{"formula": "reaction CH3CHC(C)O* + O* → CH2CHC(C)O* + OH* on the Ru(10-15) surface", "xc": "harmonic transition-state theory on r²SCAN+rVV10//rev-vdW-DF2", "remark": "the same calculation in rev-vdW-DF2 missed its lab check on barriers", "lg(k_f/s⁻¹) at 200 °C, site-normalised, unit coverages": -4.4, "lg(k_f/s⁻¹) at 300 °C, site-normalised, unit coverages": -1.5, "lg(k_f/s⁻¹) at 400 °C, site-normalised, unit coverages": 0.6, "log10 k_b (s⁻¹ per site, unit coverages) at 300 °C": -0.8}
{"formula": "the reaction CH2C(O)CHCHCH* → CH2C(O)CHCCH* + H* on Mo(110)", "xc": "harmonic transition-state theory on r²SCAN+rVV10//rev-vdW-DF2", "remark": "the same calculation in rev-vdW-DF2 missed its lab check on barriers", "log10(k_1/s⁻¹), forward step, T = 200 °C": 7.7, "log10(k_1/s⁻¹), forward step, T = 300 °C": 8.7, "log10(k_1/s⁻¹), forward step, T = 400 °C": 9.4, "log10 k_b (s⁻¹ per site, unit coverages) at 300 °C": 3.3}
{"formula": "reaction CCHCHCHCCH2CH2CO* + O* → CCHCHCHCCHCH2CO* + OH* on the Rh(111) surface", "xc": "harmonic transition-state theory on rev-vdW-DF2", "remark": "this method missed its lab check on barriers", "lg(k_f/s⁻¹) at 200 °C, site-normalised, unit coverages": 1.9, "lg(k_f/s⁻¹) at 300 °C, site-normalised, unit coverages": 3.9, "lg(k_f/s⁻¹) at 400 °C, site-normalised, unit coverages": 5.3, "log10 k_b (s⁻¹ per site, unit coverages) at 300 °C": 4.6}